Simulation summary

SrAuZnSi2 in F222 by hybrid DFT (HSE06) => calculated E_g 0.00 eV